Task: estimate the transition-state theory on optB88-vdW//r2SCAN+rVV10 result for the reaction MoCl5 → MoCl5* (between the inhibitors) at a full inhibitor layer of butanethiol (bound by BuSH → C4H9S* + ½ H2; 5.7 per nm²), less one molecule per cell, on clean Ru(0001) surface (1.57 nm² cell, gas at 10 Pa) (remark: not checked against measurements; from a constrained structure, not a true saddle; the inhibitors move aside, over an unknown barrier; the top may be a constrained point on the way into the layer; with estimated vibrations).
Answer: decadic logarithm of the reverse reaction rate constant, k in s⁻¹, at 400 °C 2.7 and log10 of the probability of reaction per gas-surface collision at 400 °C 0.0

Q: What does r²SCAN give for interstitial H (H_i) diffusion in cubic Pd (#225) (remark: this method missed its lab check on activation energies; run without spin, though r2SCAN would give the crystal moments)?
A: The E_m (3D diffusion, without ZPE) is 0.12 eV and the activation barrier for 3D migration including zero-point vibrational energy is 0.22 eV.

Task: estimate the detailed balance with unit sticking on r2SCAN+rVV10//rev-vdW-DF2 result for Al(CH3CH(CH2)CH3)3/Al3Sc(111) (Al/Sc-terminated) (remark: the same calculation in rev-vdW-DF2 missed its lab check on binding energies).
Answer: log10(k_d/s⁻¹) for desorption at 200 °C 2.4, log10(k_d/s⁻¹) for desorption at 300 °C 5.2 and log10(k_d/s⁻¹) for desorption at 400 °C 7.2

Task: estimate the HSE06 ΔSCF result for an O atom (bonded to 3 Al at 1.79 to 1.81 Å; 2.5 Å from the defect's centre; 2.6 Å into the amorphous Al2O3 from the interface) at an O vacancy (charge +2; 3.3 Å into the amorphous Al2O3 from the interface) in a stack of cation-terminated In0.5Ga0.5As(001) capped with Al2O3 (remark: atoms' shifts narrowly missed their lab check; one small model of the interface; the alloy is an ordered stand-in).
Answer: O 1s core-level shift relative to the same atom in the defect-free structure 0.96 eV

Task: estimate the PBE0-D3(BJ) on r2SCAN+rVV10 geometries result for one CH4 molecule in organosilicate glass (SiCOH) with two methyl groups to three Si (modelled as Si27C18O45H54) (at one cell's lowest site, centred 2.58 Å from the nearest atom of the undisturbed glass, closest contact H to H 2.34 Å) (remark: not checked against measurements; the glass is a bond-switching model).
Answer: E_sol (vs. free gas, < 0 if bound) -0.21 eV

Task: estimate the r²SCAN result for a P–S defect pair (P_Si–S_O) in α-quartz SiO2 (#154) (charge +1, C1 symmetry, atom: the defect's P, with 3 O and 1 S as neighbours).
Answer: Einstein frequency along the stiffest axis (all other atoms fixed) 752 cm-1, second-highest vibrational wavenumber from the single-atom partial Hessian (all other atoms frozen) 715 cm-1 and lowest vibrational wavenumber from the single-atom partial Hessian (all other atoms frozen) 609 cm-1

Task: estimate the rev-vdW-DF2 result for CH2CNH_ads → CH2CN_ads + H_ads on aluminum-terminated RuAl(100) (remark: not checked against measurements).
Answer: surface reaction energy ΔE, each adsorbate in its own cell 0.09 eV

Task: estimate the r2SCAN+rVV10 result for NH3 on AlN(0001) with the top Al atoms 75% OH- and 25% H2O-covered (coverage 1.00 per nm², intact) (remark: the slab has an unscreened polarization field; the surface is metastable, as it has a lower form; at best metastable, as a reacted form is lower in r2SCAN+rVV10).
Answer: smallest H-acceptor separation among surface-donated O-H···N hydrogen bonds 1.70 Å and largest change in N–H bond distance upon adsorption 0.003 Å

Q: What does transition-state theory on rev-vdW-DF2//r2SCAN+rVV10 give for the reaction [C5H7O2]* + Mo(NtBu)2(NMe2)2 → NMe2* + [C5H7O2]Mo(NtBu)2(NMe2)* (Mo(NtBu)2(NMe2)2 = bis(tert-butylimido)bis(dimethylamido)molybdenum) at a full inhibitor layer of acetylacetone (enol) (bound by Hacac → C5H7O2* + ½ H2; 3.3 per nm²), less one molecule per cell, on bare Mo(110) (1.54 nm² cell, gas at 10 Pa) (remark: not checked against measurements; from a constrained structure, not a true saddle; the product can fall back, so it assumes a further step that takes 1 s; with estimated vibrations)?
A: The log10 of net reaction events per site per second at 150 °C, disregarding competing reactions is -24.4, the log10 of net reaction events per site per second at 250 °C, disregarding competing reactions is -23.5 and the log10 of net reaction events per site per second at 350 °C, disregarding competing reactions is -22.8.

Task: estimate the GGA-PBEsol result for Nd-doped polar orthorhombic HfO2 (Pca2₁) with Nd on 6.25% of cation sites and charge-compensating vacancies on 1.56% of O sites (stress-free, one quasi-random Hf30Nd2O63 cell, single domain, axis 1 the long one and 3 along the polarization as counted from fluorite) (remark: not checked against measurements).
Answer: piezoelectric coefficient d33 -2.5 pm/V, piezoelectric coefficient d31 -2.5 pm/V, piezoelectric coefficient d32 -2.2 pm/V, piezoelectric coefficient d15 -3.1 pm/V, piezoelectric coefficient d24 7.5 pm/V and effective piezoelectric coefficient d33,f of a clamped film along c -3.96 pm/V

Task: estimate the rev-vdW-DF2 result for an antiparallel bilayer of PtS2 midway between AbC AcB and AbC BaC stacking (sites lettered from the bottom, anions in capitals, in an applied vertical field D/ε0, positive upward, atoms held fixed) (remark: not checked against measurements).
Answer: relative energy ΔE at 2 V/nm (reference: AbC AcB stacking) 26.42 meV per unit cell

Q: What does ωB97M-V/SMD//B3LYP-D4 give for the aqueous cleavage of the Al-O bond of Al(OH)2(H2O)-OSi(OH)3 (a cluster model of a silicate of Al) by NH2OH (by its O) (3 further explicit waters, etchant at 1 mol/L, a path on which the metal first binds the new group) (remark: this method missed its lab check; the change with temperature is unreliable; the metal has fewer neighbors than in many solids, so may react far more easily than its film; the metal may hold too few waters; ωB97M-V's barriers on metals are below measured ones; forms with a further bridge, which can be much lower, were left out)?
A: The Gibbs free energy barrier at 80 °C (largest rise from the reactants or any preceding minimum) is 57.7 kJ mol⁻¹ and the log10 of the Eyring rate constant per bond (s⁻¹) at 80 °C and 1 M etchant is 4.3.

Q: What does r2SCAN+rVV10 give for Al-doped polar orthorhombic Hf0.5Zr0.5O2 (Pca2₁) with Al on 6.25% of cation sites and charge-compensating vacancies on 1.56% of O sites ((001) film at -2% biaxial strain, one quasi-random Hf15Zr15Al2O63 cell, uniform polarization reversal with oxygen crossing the cation planes, through Pbcm) (remark: this method missed its lab check; real films switch at far lower fields)?
A: The intrinsic coercive field for forward switching, from the steepest slope of the energy path is 16.5 MV/cm and the backward intrinsic coercive field (maximum-slope estimate from the switching path) is 12.6 MV/cm.

Q: What does harmonic transition-state theory on RPBE//rev-vdW-DF2 give for the reaction cyclo[C(CH2CH3)CH2CH2CH2CH2]* → cyclo[C(CH2CH3)CH2CH2CH2CH]* + H* on Ni/Si-terminated NiSi(010) (axes b < a < c)?
A: The log10 of the forward rate constant in s⁻¹ at 200 °C is 1.4, the log10 of the forward rate constant in s⁻¹ at 300 °C is 3.4, the log10 of the forward rate constant in s⁻¹ at 400 °C is 4.9 and the log10 of the reverse rate constant in s⁻¹ at 300 °C, per site at unit coverages is -0.4.

Q: What does GGA-PBEsol give for a CuInP2S6-type monolayer of CuInP2S6 in its polar form (the polar form is taken with its dipole pointing up, doped by two symmetric gates, carriers at 300 K, atoms held fixed, steps are vacuum above minus below, each extrapolated to the plane midway between the outermost atoms) (remark: not checked against measurements)?
A: The Δφ (10×10¹³ holes/cm²) is 466.7 mV, the Δφ (3×10¹³ holes/cm²) is 451.1 mV, the Δφ (1×10¹³ holes/cm²) is 433.4 mV, the electrostatic potential step Δφ in the undoped limit is 416.0 mV, the potential jump when doped with 1×10¹³ e⁻/cm² is 407.7 mV and the potential jump when doped with 3×10¹³ e⁻/cm² is 391.4 mV.

Task: estimate the r2SCAN + dilute-defect thermodynamics result for Al on the Cu site (Al_Cu) in trigonal Cu2Al3 (#164) (remark: not checked against measurements).
Answer: effective E_f of the defect in stoichiometric material at low T 1.44 eV

Q: What does binary-encounter-Bethe (BEB) theory on Hartree-Fock orbitals with an ωB97M-V threshold give for gaseous GaCl2(NEtMe) (name: dichloro(ethylmethylamido)gallium) (remark: not checked against measurements)?
A: The Maxwell-averaged electron ionisation rate coefficient ⟨σv⟩ at T_e = 2 eV is 3.8e-16 m³/s, the Maxwell-averaged electron ionisation rate coefficient ⟨σv⟩ at T_e = 3 eV is 3.1e-15 m³/s, the Maxwell-averaged electron ionisation rate coefficient ⟨σv⟩ at T_e = 5 eV is 2.2e-14 m³/s and the Maxwell-averaged electron ionisation rate coefficient ⟨σv⟩ at T_e = 10 eV is 1.2e-13 m³/s.

Q: What does DD-r2SCAN give for Cr at a substitutional site (Cr_Ge) in Ge (in its lowest form at each charge) (remark: one charge would lose its carrier to a band)?
A: The (1-/2-) defect level above the top of the valence band is 0.78 eV, the pressure coefficient of the (-1/-2) charge transition level with respect to the valence band edge is 24 meV/GPa and the rate of change with pressure of E_C − E_T for the (-1/-2) level is 24 meV/GPa.
In experiments on Ge (Fd-3m), the defect level above the valence band is 0.07 eV (for Cr, double acceptor, first ionization).

Task: estimate the HSE result for As at the Al position (As_Al) in alpha-Al2O3 (charge -3, spin 1/2, about C1 symmetry, nucleus: As with 2 O at 1.99 to 2.01 Å, part of the defect and with the most spin) (remark: this charge is never the stable one; the sign means little, as η is near 1).
Answer: quadrupole coupling constant e²qQ/h of ⁷⁵As -447 MHz and electric field gradient asymmetry parameter 0.99

Task: estimate the ωB97M-V//ωB97X-D3(BJ) result for the gas-phase dissociative ionization e⁻ + VMe3 → VMe2 + CH3⁺ + 2 e⁻ (remark: not checked against measurements).
Answer: minimum energy thermochemically required for the reaction at 0 K 12.02 eV

Task: estimate the rev-vdW-DF2 result for Mo(HF)(NH)F bound to the (001) face of β-Mo2N terminated by both molybdenum and nitrogen (remark: some starts fell apart, so it may be short-lived).
Answer: length of the N–H bond in the adsorbed state 1.02 Å

Q: What does r²SCAN give for a Ga atom (with a share of the trapped electrons; neighbours O at 1.88, 1.91 and 2.01 Å; nearest metal Ga at 2.64 Å; 1.57 Å from the defect) at an O vacancy (charge 0; the missing O was bonded to 3 Ga; nearest metals Ga at 1.6 Å, Ga at 1.6 Å, Ga at 2.3 Å, Ga at 3.3 Å and Ga at 3.7 Å) in non-crystalline Ga-Zn oxide of metal composition Ga:Zn = 5:1 (remark: such values missed their lab check; a learned potential made the glass)?
A: The ⁷¹Ga quadrupole coupling constant (C_Q) is -22.4 MHz and the quadrupolar asymmetry parameter η_Q is 0.82.

Q: What does harmonic transition-state theory on optB88-vdW//rev-vdW-DF2 give for the surface reaction TaBr5_ads + Al_ads → TaBr4_ads + AlBr_ads on Al-terminated Al3Ta(110) (remark: the same calculation in rev-vdW-DF2 missed its lab check on barriers; the saddle has no imaginary mode on a rigid slab; a lower path, on which other bonds change too, may exist; further bonds break past the saddle)?
A: The log10(k_f/s⁻¹) at 200 °C, per site at unit coverages is 5.8, the log10(k_f/s⁻¹) at 300 °C, per site at unit coverages is 7.0 and the log10(k_f/s⁻¹) at 400 °C, per site at unit coverages is 7.7.

Q: What does optB88-vdW//r2SCAN+rVV10 give for the reaction Mo(MeCp)(CO)2(NO) → O* + C8H7MoNO2* (Mo(MeCp)(CO)2(NO) = dicarbonyl(methylcyclopentadienyl)(nitrosyl)molybdenum) at a full inhibitor layer of butanethiol (bound by BuSH → C4H9* + S* + ½ H2; 2.7 per nm²) on clean W(110) surface (1.48 nm² cell) (remark: not checked against measurements; its electronic state is in doubt; the inhibitors move aside, over an unknown barrier; the top may be a constrained point on the way into the layer)?
A: The transition-state energy relative to the separated reactants is -0.16 eV.